Calculated properties

Calculations on a (001)-oriented slab of RbBH₄ (about 10 Å thick (on the ordered crystal's own axes), with Cl for the outermost H) with r²SCAN yield an ionisation energy of 4.0 eV.
With HSE06@PBE, we obtain for the (010) facet of tantalum oxide Ta₂O₅ (Cmmm) (6.5 Å film) an ionisation energy of 6.8 eV.
Calculations on a nanosheet of YLaGeI₂ (R3m) (2 layers) with GGA-PBE (remark: doubtful) yield an ionisation energy of 4.5 eV.
With revPBE+D3(BJ), we obtain for AlBAs₂(11-20) (R3m) (7.4 Å film) an ionisation energy of 5.0 eV.